Computed values

DFT-r2SCAN run on La2Mg3Pd2Al (Cm) finished: second-order elastic constant C44 = 50.6 GPa, second-order elastic constant C55 = 32.5 GPa, second-order elastic constant C66 = 25.1 GPa, second-order elastic constant C15 = -2.0 GPa, second-order elastic constant C25 = 3.1 GPa, second-order elastic constant C35 = -1.4 GPa
r²SCAN+U run on sodium iron double tungstate (NaFeW2O8) (P2/c) finished: second-order elastic constant C46 = -10.8 GPa
r²SCAN+rVV10 run on tetragonal lead tetrafluorostannate finished: second-order elastic constant C11 = 106 GPa, second-order elastic constant C12 = -1.7 GPa, second-order elastic constant C13 = 30.5 GPa, second-order elastic constant C33 = 35.5 GPa, second-order elastic constant C44 = 6.6 GPa, second-order elastic constant C66 = 12.1 GPa
DFT-r2SCAN run on Ba2SrAg3O6 (P4/mmm) finished: second-order elastic constant C11 = 180 GPa, second-order elastic constant C12 = 51.4 GPa, second-order elastic constant C13 = 43.8 GPa, second-order elastic constant C33 = 111 GPa, second-order elastic constant C44 = 14.1 GPa, second-order elastic constant C66 = 43.6 GPa
r²SCAN+rVV10 run on La4TeSeS2 (P2/m) finished: second-order elastic constant C44 = 60.4 GPa, second-order elastic constant C55 = 60.6 GPa, second-order elastic constant C66 = 39.5 GPa, second-order elastic constant C15 = -28.6 GPa, second-order elastic constant C25 = 28.7 GPa, second-order elastic constant C35 = 0.3 GPa
r²SCAN+U run on SmCrO3 (Pnma) finished: second-order elastic constant C11 = 289 GPa, second-order elastic constant C12 = 121 GPa, second-order elastic constant C13 = 167 GPa, second-order elastic constant C22 = 363 GPa, second-order elastic constant C23 = 129 GPa, second-order elastic constant C33 = 322 GPa
r²SCAN+U run on Sr(VO)2(AsO4)2 (P2_12_12_1) finished: second-order elastic constant C44 = 28.6 GPa, second-order elastic constant C55 = 56.6 GPa, second-order elastic constant C66 = 58.4 GPa
DFT-r2SCAN run on Pd5CuZn6 (Cmmm) finished: second-order elastic constant C11 = 209 GPa, second-order elastic constant C12 = 125 GPa, second-order elastic constant C13 = 138 GPa, second-order elastic constant C22 = 208 GPa, second-order elastic constant C23 = 137 GPa, second-order elastic constant C33 = 177 GPa
DFT-r2SCAN run on BaPtV2O8 (P-3) finished: second-order elastic constant C15 = -1.5 GPa
DFT-r2SCAN run on SrCu2Ga (R-3m) finished: second-order elastic constant C11 = 149 GPa, second-order elastic constant C12 = 52.4 GPa, second-order elastic constant C13 = 16.8 GPa, second-order elastic constant C33 = 97.7 GPa, second-order elastic constant C44 = 12.0 GPa, second-order elastic constant C14 = 0.1 GPa
DFT-r2SCAN run on Na2Ba2SrAl4F20 (P2_1/c) finished: second-order elastic constant C11 = 107 GPa, second-order elastic constant C12 = 45.6 GPa, second-order elastic constant C13 = 40.4 GPa, second-order elastic constant C22 = 116 GPa, second-order elastic constant C23 = 42.2 GPa, second-order elastic constant C33 = 128 GPa
r²SCAN+U run on BaV8O16 (P-1) finished: second-order elastic constant C11 = 283 GPa, second-order elastic constant C12 = 104 GPa, second-order elastic constant C13 = 83.1 GPa, second-order elastic constant C22 = 211 GPa, second-order elastic constant C23 = 119 GPa, second-order elastic constant C33 = 202 GPa
r²SCAN+rVV10 run on Sn2As2Te5 (P-3m1) finished: second-order elastic constant C11 = 89.6 GPa, second-order elastic constant C12 = 23.3 GPa, second-order elastic constant C13 = 27.4 GPa, second-order elastic constant C33 = 42.5 GPa, second-order elastic constant C44 = 39.0 GPa, second-order elastic constant C14 = -18.4 GPa
DFT-r2SCAN run on PrMg2Cu9 (P63/mmc) finished: second-order elastic constant C11 = 168 GPa, second-order elastic constant C12 = 78.6 GPa, second-order elastic constant C13 = 76.6 GPa, second-order elastic constant C33 = 178 GPa, second-order elastic constant C44 = 42.7 GPa
DFT-r2SCAN run on Mg2Ge3O8 (C2/m) finished: second-order elastic constant C46 = -4.0 GPa
r²SCAN+rVV10 run on Ba2AgP2 (C2/m) finished: second-order elastic constant C11 = 86.4 GPa, second-order elastic constant C12 = 27.4 GPa, second-order elastic constant C13 = 40.0 GPa, second-order elastic constant C22 = 104 GPa, second-order elastic constant C23 = 31.6 GPa, second-order elastic constant C33 = 84.2 GPa